DFT results

Formula, System, Theory, Remark, "Adsorption energy for molecular (undissociated) adsorption, negative if favourable [eV]"
bare TiN(100), "acetic acid adsorbed, 1.16 nm² cell", r²SCAN+rVV10, not checked against measurements; its electronic state is in doubt, -1.21
amorphous WO3 with 4.1 OH per nm² (a model of tungsten's native oxide), "HfCl4 adsorbed on a full inhibitor layer of (dimethylamino)trimethylsilane (bound by SiMe3(NMe2) + H* → SiC3H9* + C2H7N; 2.7 per nm²), 1.46 nm² cell", r²SCAN+rVV10, not checked against measurements; one patch of a glass that a learned potential made, -0.41
a-SiO2 with a surface OH coverage of 4.1 per nm², "H2O adsorbed on a full inhibitor layer of ethanol (bound by EtOH + OH* → C2H5O* + H2O; 3.4 per nm²), lateral cell area: 1.45 nm²", ωB97M-V//r²SCAN+rVV10, r2SCAN+rVV10 missed its lab check on layers' densities and losses; one patch of a glass that a learned potential made; the slab has a lower form, -0.55
bare Cu(111), "methoxo(methyl)bis(methylcyclopentadienyl)hafnium adsorbed on a full inhibitor layer of 3-hexyne (bound by hexyne → C6H9* + ½ H2; 2.7 per nm²), less one molecule per cell,, 1.48 nm² cell", rev-vdW-DF2//r²SCAN+rVV10, not checked against measurements, -0.84
a-Ta2O5 with a surface OH coverage of 4.7 per nm², "tetrakis(dimethylamido)hafnium adsorbed on a full inhibitor layer of (dimethylamino)trimethylsilane (bound by SiMe3(NMe2) + H* → SiC3H9* + C2H7N; 3.9 per nm²), lateral cell area: 1.27 nm²", optB88-vdW//r²SCAN+rVV10, not checked against measurements; one patch of a glass that a learned potential made; the slab has a lower form, -0.96
bare molybdenum(110), "HfCl4 adsorbed on a full inhibitor layer of butylphosphonic acid (bound by BuPO3H2 → PC4H10O3* + ½ H2; 5.9 per nm²), lateral cell area: 1.54 nm²", optB88-vdW//r²SCAN+rVV10, not checked against measurements, -0.48
bare ruthenium(0001), "tricarbonyl(trimethylenemethane)ruthenium adsorbed on a full inhibitor layer of aniline (bound by aniline → C6H6N* + ½ H2; 1.9 per nm²), lateral cell area: 1.57 nm²", rev-vdW-DF2//r²SCAN+rVV10, not checked against measurements, -3.33
"NH2/NH-terminated amorphous Si3N4 (4.3 NH2/nm², 4.3 NH/nm²)", "tricarbonyl(cycloheptatriene)molybdenum adsorbed on a full inhibitor layer of butanal (bound by butanal → C4H8O*; 0.9 per nm²), lateral cell area: 1.16 nm²", ωB97M-V//r²SCAN+rVV10, not checked against measurements; one patch of a glass that a learned potential made; the slab has a lower form, -0.98